bilayer of GaSe-type GaInSe2 (Se-In-Ga-Se from the bottom) on GaSe-type GaInSe2 (Se-Ga-In-Se from the bottom) in AbbA BaaB stacking, stacking notation starts at the bottom, capitals mark anions
functional: r2SCAN+rVV10
remark: not checked against measurements; rough, as the fitted sliding curve is poor
rigid-layer shear mode frequency: 12.0 cm^-1